Si_i point defect near the SiO$_{2}$-on-Si$_{3}$N$_{4}$ interface, a-Si$_{3}$N$_{4}$, 2.3 Å from interface 1, bonding 2 N (charge +2) / 1 N + 3 Si (charge -2) by TASK (remark: one site in one model; includes a wider rearrangement of the stack; the defect moves or rebonds away from this site; not converged with the cell's size; the same calculation in HSE06 missed its lab check) → -1/-2 trap level above the valence band edge of amorphous Si$_{3}$N$_{4}$ 3.09 eV
H_i point defect near the interface of a-Al$_{2}$O$_{3}$ on a-Si$_{3}$N$_{4}$, amorphous Si$_{3}$N$_{4}$ layer, 2.3 Å away from interface 2, bonded to 1 nitrogen when the charge is +1, and to 1 aluminum and 1 silicon when it is -1 by r2SCAN meta-GGA (remark: one site in one model; one charge is only metastable; the H stays a proton, with its electrons on the stack's own atoms; its depth differs with its charge; the same calculation in HSE06 missed its lab check) → 0/-1 trap level above the valence band edge of amorphous Si$_{3}$N$_{4}$ -0.47 eV